Calculated properties

Formula  Symmetry  Case  Theory  Remark  Result
CuRhYLa  No. 216  -  r2SCAN meta-GGA  -  N(E) within ~0.2 eV of EF 0.631 states/eV per atom; mean carrier speed at the Fermi energy 5.585 10⁵ m/s
AgNiLaSi2 (100) surface  No. 129  4.2 Å film  r2SCAN+rVV10  doubtful  N(E) within ~0.2 eV of EF 0.483 states/eV per atom
CrAuTe2 (10-10) surface  No. 166  6.8 Å film  r2SCAN meta-GGA  -  N(E) within ~0.2 eV of EF 0.393 states/eV per atom; DOS spin polarization near EF 71.37 %; highest spin magnetic moment among all atomic sites 3.812 μ_B
Zr8Au  I4/mmm  (110) surface, 13.5 Å film  HISS  -  N(E) within ~0.2 eV of EF 1.025 states/eV per atom
Cu3Ti-type SnCu3  -  -  HSEsol  -  N(E) within ~0.2 eV of EF 0.216 states/eV per atom
BaMg2Ag2Ga2  R-3m  (10-11) surface, 11.6 Å film  HSE06 hybrid DFT  doubtful  N(E) within ~0.2 eV of EF 0.340 states/eV per atom
KZrTe2  R3m  (11-20) surface, 8.1 Å film  GGA-PBEsol  -  N(E) within ~0.2 eV of EF 0.577 states/eV per atom
Au2Y (001) surface  No. 139  8.9 Å film  vdW-DF3-opt2  -  N(E) within ~0.2 eV of EF 0.801 states/eV per atom
NiAl2  -  (100) film, about 13 Å thick ({111} on the underlying cubic axes), with Si for the outermost Al  DFT-LDA  doubtful  N(E) within ~0.2 eV of EF 0.427 states/eV per atom
AlPt2Mg (110) surface  No. 123  10.2 Å film  optB88-vdW  -  N(E) within ~0.2 eV of EF 0.377 states/eV per atom
GaNiFe2 inverse Heusler alloy (110) surface  -  6.0 Å film  HSE06 hybrid DFT  -  N(E) within ~0.2 eV of EF 0.280 states/eV per atom; highest spin magnetic moment among all atomic sites 3.303 μ_B
Hf6Si2P  No. 189  -  HSE06 hybrid DFT  -  N(E) within ~0.2 eV of EF 0.208 states/eV per atom
NbAsSe5  No. 11  nanosheet, 1 layer  rev-vdW-DF2  -  N(E) within ~0.2 eV of EF 0.388 states/eV per atom
Pd6Ca2Sb  No. 12  -  r2SCAN+rVV10  -  N(E) within ~0.2 eV of EF 0.452 states/eV per atom
Ru3Sc3BP2  No. 189  -  GGA-PBEsol  -  N(E) within ~0.2 eV of EF 0.232 states/eV per atom; VRH shear modulus G 117.5 GPa; Young's modulus (Voigt–Reuss–Hill average) 292.6 GPa; elastic stiffness constant C11 372.5 GPa; elastic stiffness constant C12 121.6 GPa; elastic stiffness constant C13 126.5 GPa
TiZr3As4 (11-20) surface  No. 156  3.7 Å film  r2SCAN+SOC  -  N(E) within ~0.2 eV of EF 0.513 states/eV per atom
NiTiGe  -  (110)-oriented slab, about 8 Å thick (on the ordered crystal's own axes), with Sn for the outermost Ge  GGA-PBEsol  -  N(E) within ~0.2 eV of EF 0.687 states/eV per atom
Zr2ScMg  -  (110)-oriented slab, about 9 Å thick, with Zn for the outermost Mg  GGA-PBEsol  -  N(E) within ~0.2 eV of EF 1.368 states/eV per atom
SnNb2Hf (100) surface  No. 11  4.2 Å film  GGA-PBEsol  -  N(E) within ~0.2 eV of EF 1.306 states/eV per atom
Ir3Si2  No. 164  -  GGA-PBEsol  -  N(E) within ~0.2 eV of EF 0.201 states/eV per atom; VRH shear modulus G 115.2 GPa; Young's modulus (Voigt–Reuss–Hill average) 302.2 GPa; elastic stiffness constant C11 444.3 GPa; elastic stiffness constant C12 195.9 GPa; elastic stiffness constant C13 210.0 GPa
NiIrBaAs2 (100) surface  No. 119  8.0 Å film  GGA-PBEsol  -  N(E) within ~0.2 eV of EF 0.560 states/eV per atom
Ta7Ir6  R-3m  (10-11) surface, 8.9 Å film  HSE03  -  N(E) within ~0.2 eV of EF 0.787 states/eV per atom
Ag2Zr (100) surface  No. 139  8.8 Å film  r2SCAN meta-GGA  -  N(E) within ~0.2 eV of EF 0.631 states/eV per atom
Sc3Ir2Co  P-3m1  (10-10) surface, 11.6 Å film  HSE06 hybrid DFT  -  N(E) within ~0.2 eV of EF 0.321 states/eV per atom; DOS spin polarization near EF -7.52 %; highest spin magnetic moment among all atomic sites 1.686 μ_B